DFT results

Calculations on In3Ga2AlN6 (space group Cm) with SevenNet-0 (machine-learned potential) yield a Debye temperature from elastic constants of 461.9 K.

Calculations on MnCoAs (space group P4/nmm) ((001) biaxial strain, ε = +2%) with DFT-PBE (remark: doubtful) yield a N(E) within ~0.2 eV of E_F of 0.374 states/eV per atom and a degree of spin polarisation around E_F of -13.32 %.

Calculations on HfNb₃O₈ (space group Pmmm) with SevenNet-l3i5 (machine-learned potential) yield a K_0 of 224 GPa.

With PBE+D3(BJ), we obtain for InGaSSe (space group P3m1) ((0001) biaxial strain, ε_∥ = +3%, ε_⊥ = 0) a conduction-band effective mass of 0.10 m_0.